Computed values

* davemaoite (CaSiO3) (space group Pm-3m): HSE06 calculated widest DOS gap near the Fermi level EF 5.820 eV, calculated E_LUMO − E_HOMO 5.820 eV